Computed values

Q: What does DFT-PBEsol give for PdAuAg₆In₄ (Cm)?
A: The formation energy is -0.1 eV/atom.

Q: What does DFT-PBE give for Cd₂SbI (P4/mmm)?
A: The volume is 30 Å³/atom.

Task: estimate the HSE06@PBE result for MgZnSe₂ (P3m1).
Answer: theoretical smallest direct gap 2.802 eV

Q: What does SCAN give for SrPbHf2O6 (Fm-3m)?
A: The volume is 14 Å³/atom.

Q: What does DFT-PBEsol give for a two-dimensional structure of CdMg₃O₄ (remark: doubtful)?
A: The ionization potential is 4.9 eV.

Q: What does DFT-r2SCAN give for ZrMnSn₂ (Pmm2) (in the ferromagnetic phase)?
A: The density of states within about 0.4 eV of the Fermi level is 0.570 states/eV per atom, the spin polarisation near the Fermi level is -9.00 % and the largest spin moment on one atom is 3.632 μB.

Task: estimate the DFT-PBE result for Hg₂SeTe (P3m1) (remark: without LO-TO splitting).
Answer: highest zone-center phonon 147 cm-1

Task: estimate the SevenNet-l3i5 (machine-learned potential) result for LiNbOH₃ (P-1).
Answer: shear modulus (Hill average) 23.10 GPa and Young's modulus (Hill average) 61.46 GPa

Task: estimate the PBEsol+SOC result for a two-dimensional structure of GaAlTe₂ (under an in-plane biaxial strain of -0.8%) (remark: doubtful).
Answer: electron affinity 3.7 eV

Q: What does DFT (LDA) give for cobalt monoboride (Cmcm)?
A: The theoretical band gap is 0.0 eV.
As measured, CoB (Pnma) has a band gap of 0 eV (a metal, no gap).

Q: What does DFT-PBE give for SnGe₂SiO₈ (P2)?
A: The static dielectric constant is 16.

Q: What does DFT-PBEsol give for BaCaTi₂O₆ (Amm2) (remark: doubtful)?
A: The electron effective mass is 0.72 m_e.

Task: estimate the DFT-PBEsol result for Ni₃Sn₂Sb₂ (Cm) (-2.4% isotropic strain within the (001) plane).
Answer: density of states within about 0.2 eV of the Fermi level 0.397 states/eV per atom, energy relative to the unstrained cell 12.16 meV/atom and mean in-plane stress, positive in tension -4.523 GPa

Q: What does DFT-PBE give for SrBaRu2O6 (P4/mmm)?
A: The spin polarisation near the Fermi level is 1.78 %.

Task: estimate the PET-OMat-S (machine-learned potential) result for Fe₆Al₂SnSi₃ (P3m1) (remark: without LO-TO splitting).
Answer: highest zone-center phonon 438 cm-1

Q: What does MACE-MPA-0+D3(BJ) (machine-learned potential) give for Ba2ZrTiO6 (Fm-3m)?
A: The energy relative to the Pmm2 structure is -10.45 meV/atom.

Q: What does DFT-PBEsol give for V₄CN₃ (P3m1) (-2.25% axial strain in the [11-20] direction)?
A: The density of states within about 0.2 eV of the Fermi level is 0.688 states/eV per atom.

Task: estimate the r2SCAN+rVV10 result for NbMn₂Al (Fm-3m) (in the ferromagnetic phase).
Answer: magnetic moment 1.1 μB/atom

Task: estimate the DFT-PBE result for V2O3 (Pnma) (on the lattice of Ti2O3).
Answer: magnetic moment 0.7 μB/atom

Q: What does MACE-MPA-0 (machine-learned potential) give for FeCo₃PtNi₃ (Pmm2) (-2.4% axial strain in the [010] direction)?
A: The volume is 12 Å³/atom.

Task: estimate the DFT-r2SCAN result for RuCo₂Si₆ (P-3m1).
Answer: formation energy -0.4 eV/atom

Task: estimate the DFT-PBE result for Hf₄Mo₃C₃N₄ (I4mm).
Answer: volume 11 Å³/atom

Task: estimate the rev-vdW-DF2 result for orthorhombic germanium monosulfide (Pnma) (-2% axial strain in the [010] direction).
Answer: longest distance from Ge to its first shell of neighbours 2.471 Å and mean transverse strain 1.134 %

Task: estimate the DFT-PBEsol result for GaAlP₂ (Cm) (+0.8% isotropic strain within the (001) plane).
Answer: longest distance from Ga to its first shell of neighbours 2.370 Å and strain normal to the (001) plane -0.628 %